compound & case & method & remark & result \\
\hline
amorphous ternary oxide containing indium and zinc in a mole ratio of 1 to 1 & nearest metal to an H on metal at an O vacancy holding two H (charge 0) & r²SCAN & such values missed their lab check, which had only other elements; a learned potential made the glass; most sites include a lasting rearrangement of the glass & size of the quadrupole coupling C_Q of ¹¹⁵In (mean over 5 sites where that is In) 265 MHz; size of the quadrupole coupling C_Q of ¹¹⁵In (lowest of 5 sites where that is In) 102 MHz; size of the quadrupole coupling C_Q of ¹¹⁵In (highest of 5 sites where that is In) 396 MHz; scatter (1σ) of the size of the quadrupole coupling C_Q of ¹¹⁵In (over 5 sites where that is In) 109 MHz \\
amorphous ternary oxide containing indium and gallium in a mole ratio of 1 to 1 & metal atom (of those within 4 Å) whose 1s level changes most at an O vacancy (charge +2) & LAK on r²SCAN geometries & such values missed their lab check, which had only other elements; a learned potential made the glass; some sites include a lasting rearrangement of the glass & size of the quadrupole coupling C_Q of ¹¹⁵In (mean over 10 sites where that is In) 238 MHz; size of the quadrupole coupling C_Q of ¹¹⁵In (lowest of 10 sites where that is In) 96 MHz; size of the quadrupole coupling C_Q of ¹¹⁵In (highest of 10 sites where that is In) 386 MHz; scatter (1σ) of the size of the quadrupole coupling C_Q of ¹¹⁵In (over 10 sites where that is In) 87 MHz; size of the quadrupole coupling C_Q of ¹¹⁵In (mean over the 4 sites where it's bonded to 5 O) 205 MHz; size of the quadrupole coupling C_Q of ¹¹⁵In (mean over the 4 sites where it's bonded to 6 O) 240 MHz \\
amorphous InGaZnO4 of low density (5.53 g/cm³) & nearest metal to an H on metal at an O vacancy holding one H (charge +1) & LAK on r²SCAN geometries & such values missed their lab check, which had only other elements; a learned potential made the glass; some sites aren't minima in HSE06; some sites include a lasting rearrangement of the glass & size of the quadrupole coupling C_Q of ¹¹⁵In (mean over 6 sites where that is In) 240 MHz; size of the quadrupole coupling C_Q of ¹¹⁵In (lowest of 6 sites where that is In) 178 MHz; size of the quadrupole coupling C_Q of ¹¹⁵In (highest of 6 sites where that is In) 314 MHz; scatter (1σ) of the size of the quadrupole coupling C_Q of ¹¹⁵In (over 6 sites where that is In) 53 MHz \\
amorphous oxide with a metal composition of In:Ga:Zn = 2:1:1 & metal with a share of the trapped electrons at an O vacancy holding one H (charge -1; with two electrons trapped on metals) & HSE06 on r²SCAN geometries & such values missed their lab check, which had only other elements; a learned potential made the glass; most sites may ionize in a larger cell; some sites aren't minima in HSE06; some sites include a lasting rearrangement of the glass; most sites are probably less stable than at charge +1 & size of the quadrupole coupling C_Q of ¹¹⁵In (mean over 17 sites where that is In) 310 MHz; size of the quadrupole coupling C_Q of ¹¹⁵In (lowest of 17 sites where that is In) 215 MHz; size of the quadrupole coupling C_Q of ¹¹⁵In (highest of 17 sites where that is In) 393 MHz; scatter (1σ) of the size of the quadrupole coupling C_Q of ¹¹⁵In (over 17 sites where that is In) 64 MHz; size of the quadrupole coupling C_Q of ¹¹⁵In (mean over the 4 sites where it's bonded to 3 O) 295 MHz; size of the quadrupole coupling C_Q of ¹¹⁵In (mean over the 10 sites where it's bonded to 4 O) 313 MHz \\
amorphous ternary oxide containing indium and gallium in a mole ratio of 1 to 2 & metal with a share of the trapped electrons at an O vacancy holding one H (charge -1; with two electrons trapped on metals) & r²SCAN & such values missed their lab check, which had only other elements; a learned potential made the glass; some sites may ionize in a larger cell; most sites are probably less stable than at charge +1 & size of the quadrupole coupling C_Q of ¹¹⁵In (mean over 8 sites where that is In) 294 MHz; size of the quadrupole coupling C_Q of ¹¹⁵In (lowest of 8 sites where that is In) 175 MHz; size of the quadrupole coupling C_Q of ¹¹⁵In (highest of 8 sites where that is In) 489 MHz; scatter (1σ) of the size of the quadrupole coupling C_Q of ¹¹⁵In (over 8 sites where that is In) 102 MHz \\
amorphous ternary oxide containing indium and zinc in a mole ratio of 2 to 1 & metal atom (of those within 4 Å) whose 1s level changes most at interstitial H (charge +1) & r²SCAN & such values missed their lab check, which had only other elements; a learned potential made the glass; some sites include a lasting rearrangement of the glass & size of the quadrupole coupling C_Q of ¹¹⁵In (mean over 4 sites where that is In) 287 MHz; size of the quadrupole coupling C_Q of ¹¹⁵In (lowest of 4 sites where that is In) 211 MHz; size of the quadrupole coupling C_Q of ¹¹⁵In (highest of 4 sites where that is In) 335 MHz; scatter (1σ) of the size of the quadrupole coupling C_Q of ¹¹⁵In (over 4 sites where that is In) 54 MHz \\
am-In$_{2}$O$_{3}$ & metal atom (of those within 4 Å) whose 1s level changes most at interstitial H (charge +1) & r²SCAN & such values missed their lab check, which had only other elements; a learned potential made the glass; some sites aren't minima in HSE06; some sites include a lasting rearrangement of the glass & size of the quadrupole coupling C_Q of ¹¹⁵In (mean over 16 sites where that is In) 204 MHz; size of the quadrupole coupling C_Q of ¹¹⁵In (lowest of 16 sites where that is In) 81 MHz; size of the quadrupole coupling C_Q of ¹¹⁵In (highest of 16 sites where that is In) 285 MHz; scatter (1σ) of the size of the quadrupole coupling C_Q of ¹¹⁵In (over 16 sites where that is In) 61 MHz; size of the quadrupole coupling C_Q of ¹¹⁵In (mean over the 8 sites where it's bonded to 5 O) 219 MHz; size of the quadrupole coupling C_Q of ¹¹⁵In (mean over the 7 sites where it's bonded to 6 O) 185 MHz \\
amorphous oxide with a metal composition of In:Ga:Zn = 1:3:6 & metal with a share of the trapped electrons at interstitial H (charge -1; with two electrons trapped on metals) & HSE06 on r²SCAN geometries & such values missed their lab check, which had only other elements; a learned potential made the glass; some sites may ionize in a larger cell; some sites include a lasting rearrangement of the glass; most sites are probably less stable than at charge +1 & size of the quadrupole coupling C_Q of ¹¹⁵In (mean over 11 sites where that is In) 291 MHz; size of the quadrupole coupling C_Q of ¹¹⁵In (lowest of 11 sites where that is In) 84 MHz; size of the quadrupole coupling C_Q of ¹¹⁵In (highest of 11 sites where that is In) 460 MHz; scatter (1σ) of the size of the quadrupole coupling C_Q of ¹¹⁵In (over 11 sites where that is In) 114 MHz \\
amorphous ternary oxide containing indium and zinc in a mole ratio of 5 to 1 & metal with a share of the trapped electrons at interstitial H (charge -1; with two electrons trapped on metals) & LAK on r²SCAN geometries & such values missed their lab check, which had only other elements; a learned potential made the glass; most sites may ionize in a larger cell; most sites include a lasting rearrangement of the glass; most sites are probably less stable than at charge +1 & size of the quadrupole coupling C_Q of ¹¹⁵In (mean over 13 sites where that is In) 260 MHz; size of the quadrupole coupling C_Q of ¹¹⁵In (lowest of 13 sites where that is In) 122 MHz; size of the quadrupole coupling C_Q of ¹¹⁵In (highest of 13 sites where that is In) 422 MHz; scatter (1σ) of the size of the quadrupole coupling C_Q of ¹¹⁵In (over 13 sites where that is In) 86 MHz; size of the quadrupole coupling C_Q of ¹¹⁵In (mean over the 4 sites where it's bonded to 3 O) 324 MHz; size of the quadrupole coupling C_Q of ¹¹⁵In (mean over the 3 sites where it's bonded to 4 O) 212 MHz \\
amorphous In-Ga oxide (In:Ga = 3:1) & metal with a share of the trapped electrons at an O vacancy (charge 0) & HSE06 on r²SCAN geometries & such values missed their lab check, which had only other elements; a learned potential made the glass; some sites may ionize in a larger cell; some sites aren't minima in HSE06; some sites include a lasting rearrangement of the glass & size of the quadrupole coupling C_Q of ¹¹⁵In (mean over 16 sites where that is In) 249 MHz; size of the quadrupole coupling C_Q of ¹¹⁵In (lowest of 16 sites where that is In) 121 MHz; size of the quadrupole coupling C_Q of ¹¹⁵In (highest of 16 sites where that is In) 421 MHz; scatter (1σ) of the size of the quadrupole coupling C_Q of ¹¹⁵In (over 16 sites where that is In) 77 MHz; size of the quadrupole coupling C_Q of ¹¹⁵In (mean over the 3 sites where it's bonded to 3 O) 351 MHz; size of the quadrupole coupling C_Q of ¹¹⁵In (mean over the 8 sites where it's bonded to 4 O) 239 MHz \\
amorphous oxide with a metal composition of In:Ga:Zn = 10:1:1 & metal atom (of those within 4 Å) whose 1s level changes most at an O vacancy (charge +2) & r²SCAN & such values missed their lab check, which had only other elements; a learned potential made the glass; some sites aren't minima in HSE06; some sites include a lasting rearrangement of the glass & size of the quadrupole coupling C_Q of ¹¹⁵In (mean over 16 sites where that is In) 276 MHz; size of the quadrupole coupling C_Q of ¹¹⁵In (lowest of 16 sites where that is In) 95 MHz; size of the quadrupole coupling C_Q of ¹¹⁵In (highest of 16 sites where that is In) 549 MHz; scatter (1σ) of the size of the quadrupole coupling C_Q of ¹¹⁵In (over 16 sites where that is In) 128 MHz \\
amorphous oxide with a metal composition of In:Ga:Zn = 1:1:2 & metal atom (of those within 4 Å) whose 1s level changes most at an O vacancy (charge +2) & r²SCAN & such values missed their lab check, which had only other elements; a learned potential made the glass; most sites include a lasting rearrangement of the glass & size of the quadrupole coupling C_Q of ¹¹⁵In (mean over 6 sites where that is In) 289 MHz; size of the quadrupole coupling C_Q of ¹¹⁵In (lowest of 6 sites where that is In) 176 MHz; size of the quadrupole coupling C_Q of ¹¹⁵In (highest of 6 sites where that is In) 380 MHz; scatter (1σ) of the size of the quadrupole coupling C_Q of ¹¹⁵In (over 6 sites where that is In) 76 MHz \\
amorphous oxide with a metal composition of In:Ga:Zn = 1:1:4 & metal with a share of the trapped electrons at an O vacancy holding one H (charge -1; with two electrons trapped on metals) & r²SCAN & such values missed their lab check, which had only other elements; a learned potential made the glass; most sites may ionize in a larger cell; some sites include a lasting rearrangement of the glass; most sites are probably less stable than at charge +1 & size of the quadrupole coupling C_Q of ¹¹⁵In (mean over 8 sites where that is In) 270 MHz; size of the quadrupole coupling C_Q of ¹¹⁵In (lowest of 8 sites where that is In) 123 MHz; size of the quadrupole coupling C_Q of ¹¹⁵In (highest of 8 sites where that is In) 470 MHz; scatter (1σ) of the size of the quadrupole coupling C_Q of ¹¹⁵In (over 8 sites where that is In) 115 MHz \\
amorphous oxide with a metal composition of In:Ga:Zn = 3:2:1 & metal atom (of those within 4 Å) whose 1s level changes most at an O vacancy (charge +2) & r²SCAN & such values missed their lab check, which had only other elements; a learned potential made the glass & size of the quadrupole coupling C_Q of ¹¹⁵In (mean over 4 sites where that is In) 273 MHz; size of the quadrupole coupling C_Q of ¹¹⁵In (lowest of 4 sites where that is In) 191 MHz; size of the quadrupole coupling C_Q of ¹¹⁵In (highest of 4 sites where that is In) 330 MHz; scatter (1σ) of the size of the quadrupole coupling C_Q of ¹¹⁵In (over 4 sites where that is In) 62 MHz \\
amorphous In-Ga-Zn oxide (In:Ga:Zn = 5:1:3) & metal with a share of the trapped electrons at an O vacancy (charge 0) & LAK on r²SCAN geometries & such values missed their lab check, which had only other elements; a learned potential made the glass; some sites may ionize in a larger cell; some sites aren't minima in HSE06 & size of the quadrupole coupling C_Q of ¹¹⁵In (mean over the 6 sites where it's bonded to 5 O) 179 MHz \\
amorphous oxide with a metal composition of In:Ga:Zn = 3:1:2 & nearest metal to an H on metal at interstitial H (charge -1) & LAK on r²SCAN geometries & such values missed their lab check, which had only other elements; a learned potential made the glass; some sites include a lasting rearrangement of the glass; most sites probably have a lower form & size of the quadrupole coupling C_Q of ¹¹⁵In (mean over 8 sites where that is In) 354 MHz; size of the quadrupole coupling C_Q of ¹¹⁵In (lowest of 8 sites where that is In) 204 MHz; size of the quadrupole coupling C_Q of ¹¹⁵In (highest of 8 sites where that is In) 571 MHz; scatter (1σ) of the size of the quadrupole coupling C_Q of ¹¹⁵In (over 8 sites where that is In) 127 MHz; size of the quadrupole coupling C_Q of ¹¹⁵In (mean over the 3 sites where it's bonded to 4 O and 1 H) 343 MHz; size of the quadrupole coupling C_Q of ¹¹⁵In (mean over the 5 sites where it's bonded to 5 O and 1 H) 360 MHz \\
amorphous In-Ga-Zn oxide (In:Ga:Zn = 4:2:3) & nearest metal to an H on metal at an O vacancy holding two H (charge 0) & HSE06 on r²SCAN geometries & such values missed their lab check, which had only other elements; a learned potential made the glass & size of the quadrupole coupling C_Q of ¹¹⁵In (mean over 8 sites where that is In) 227 MHz; size of the quadrupole coupling C_Q of ¹¹⁵In (lowest of 8 sites where that is In) 77 MHz; size of the quadrupole coupling C_Q of ¹¹⁵In (highest of 8 sites where that is In) 319 MHz; scatter (1σ) of the size of the quadrupole coupling C_Q of ¹¹⁵In (over 8 sites where that is In) 84 MHz \\
amorphous oxide with a metal composition of In:Ga:Zn = 5:1:6 & nearest metal to an H on metal at an O vacancy holding one H (charge +1) & LAK on r²SCAN geometries & such values missed their lab check, which had only other elements; a learned potential made the glass & size of the quadrupole coupling C_Q of ¹¹⁵In (mean over 4 sites where that is In) 301 MHz; size of the quadrupole coupling C_Q of ¹¹⁵In (lowest of 4 sites where that is In) 196 MHz; size of the quadrupole coupling C_Q of ¹¹⁵In (highest of 4 sites where that is In) 426 MHz; scatter (1σ) of the size of the quadrupole coupling C_Q of ¹¹⁵In (over 4 sites where that is In) 110 MHz \\
amorphous oxide with a metal composition of In:Ga:Zn = 2:1:2 & nearest metal to an H on metal at an O vacancy holding two H (charge 0) & LAK on r²SCAN geometries & such values missed their lab check, which had only other elements; a learned potential made the glass; some sites include a lasting rearrangement of the glass & size of the quadrupole coupling C_Q of ¹¹⁵In (mean over 4 sites where that is In) 255 MHz; size of the quadrupole coupling C_Q of ¹¹⁵In (lowest of 4 sites where that is In) 113 MHz; size of the quadrupole coupling C_Q of ¹¹⁵In (highest of 4 sites where that is In) 465 MHz; scatter (1σ) of the size of the quadrupole coupling C_Q of ¹¹⁵In (over 4 sites where that is In) 149 MHz \\